hybrid DFT (HSE06) gives Ti_Si in the vicinity of the Si4O5N2/Si(001) interface (a-Si4O5N2 side, 1.5 Å from interface 2, local coordination 1 N + 3 O) (remark: one site in one model; one charge is only metastable; this method missed its lab check) an ε(0/-1) − E_VBM, Si of 1.92 eV, a trap depth below the Si conduction band, 0/-1 transition of -0.79 eV, a 0/-1 CTL referenced to the VBM of amorphous Si4O5N2 of 4.18 eV and an E_CBM(a-Si4O5N2) − ε(0/-1) of 1.83 eV.